DFT results

[r2SCAN] SrCaNiGa (No. 160): density ρ = 3.600 g/cm3, mean NN distance = 2.775 Å, cell parameter a = 4.192 Å, length of lattice vector c = 23.29 Å, Ni-site bond length averaged over the 3 nearest neighbours = 2.420 Å
[r2SCAN] Pd4CuIn3 (No. 123): density ρ = 10.59 g/cm3, mean NN distance = 2.750 Å, cell parameter a = 3.223 Å, length of lattice vector c = 12.59 Å, average first-shell bond length around the In site = 2.936 Å
[r2SCAN] Pb2SbAsO4I2 (Amm2): density ρ = 7.121 g/cm3, mean NN distance = 2.378 Å, cell parameter a = 5.439 Å, unit-cell parameter b = 5.769 Å, length of lattice vector c = 13.81 Å, avg. distance from Sb to its 4 NNs = 2.110 Å
[r2SCAN] CuNb2S6 (P-1): density ρ = 3.727 g/cm3, mean NN distance = 2.287 Å, cell parameter a = 4.955 Å, unit-cell parameter b = 6.028 Å, length of lattice vector c = 7.638 Å, avg. distance from S to its 2 NNs = 2.347 Å
[r2SCAN] WTaGe2Si2 (No. 38): density ρ = 10.63 g/cm3, mean NN distance = 2.673 Å, cell parameter a = 4.663 Å, unit-cell parameter b = 4.668 Å, length of lattice vector c = 8.124 Å, Ta-site bond length averaged over the 10 nearest neighbours = 2.696 Å
[r2SCAN] In2TeSeH2 (No. 187): density ρ = 6.649 g/cm3, mean NN distance = 2.442 Å, cell parameter a = 3.656 Å, length of lattice vector c = 9.456 Å, In-site bond length averaged over the 3 nearest neighbours = 2.134 Å
[r2SCAN] Ba2MgS2Br2 (No. 139): density ρ = 4.225 g/cm3, mean NN distance = 2.829 Å, cell parameter a = 4.961 Å, length of lattice vector c = 16.70 Å, average first-shell bond length around the Br site = 3.000 Å
[r2SCAN] In4AlPAs4 (No. 119): density ρ = 5.079 g/cm3, mean NN distance = 2.569 Å, cell parameter a = 4.227 Å, length of lattice vector c = 29.89 Å, As-site bond length averaged over the 4 nearest neighbours = 2.595 Å